Simulation summary

* trigonal BaGeTeO6 (P312), wavelength: 355, thickness: 2000, diameter: 50, bias: 3, gap: HSE06, bands: semilocal: a photodiode's simulation (drift-diffusion, with HSE06's gap and AMSET on r2SCAN's bands) photodiode quantum efficiency (QE) at 355 nm 0.00 %, product of 3 dB bandwidth and QE 0.00 GHz
* orthorhombic Sc2Rh3Au3 (Pmmm): DFT-r2SCAN V/N 16.1 Å³ per atom
* hexagonal Ca2Pd6As3 (31-40) (P-62m): DFT-r2SCAN γ_surf 1.02 J m-2
* Th6Cd23 (Fm-3m): DFT-r2SCAN absolute ratio of negative- to positive-Grüneisen mode contributions to thermal expansion at 300 K, calculated with r²SCAN 0.00 %, orientationally averaged coefficient of linear thermal expansion αL at 300 K from fully quasiharmonic r²SCAN calculations 20.7 ppm/°C, estimated high-temperature thermal pressure coefficient (r2SCAN) 3.77 MPa/K
* tetragonal Hf2Ge (I4/mcm): the Boltzmann equation for a metal (r2SCAN, scaled by Ziman's formula, with PBEsol's spin-orbit correction) phonon contribution to the resistivity at 77 K from Ziman's formula with the r2SCAN functional and any spin-orbit coupling (SOC) correction 4.12 micro-ohm cm
* orthorhombic YAlO3 (Pnma): DD-RSH-CAM with spin-orbit coupling calculated difference between the lowest direct and fundamental band gaps (E_dir − Eg) in DD-RSH-CAM 0.00 eV
* tetragonal HfSiSe (P4/nmm): r2SCAN, for the best-conducting or the mean polarisation (remark: above a zero of ε1 at 1.51 eV that is too damped to count) energy of the first plasmon for the polarisation of highest conductivity or averaged over polarisations 19.73 eV
* Zr3WN6 (Iba2): r2SCAN+rVV10 shear modulus 100 GPa, elastic modulus (E) 251 GPa
* NbMn2 (P63/mmc), (11-22) surface: DFT-r2SCAN γ_surf 2.28 J m-2
* tetragonal Rb2ZnSnTe4 (I-42m): phonons at Γ and the response to a field (r2SCAN+rVV10) static dielectric constant used in AMSET 9.9, effective polar phonon energy 16 meV
* YScSe3 (Pnma): r2SCAN+rVV10 shear modulus 34 GPa, elastic modulus (E) 87 GPa
* orthorhombic AuSbSe (Pca2_1): r2SCAN+D4 incompressibility 35 GPa
* tetragonal AgMg2InTe4 (101) (I-42m): r2SCAN+rVV10 γ_surf 0.50 J m-2
* monoclinic Ca2ZnSi (P2_1/m): DFT-r2SCAN E_form -0.46 eV atom⁻¹
* monoclinic AgMg2InSe4 (Cm): strained cells' stresses (r2SCAN+rVV10) longitudinal elastic modulus (AMSET input) 66 GPa
* orthorhombic Ga5P3Te3 (Pmm2): DFT-r2SCAN magnetization M 0.00 μB/atom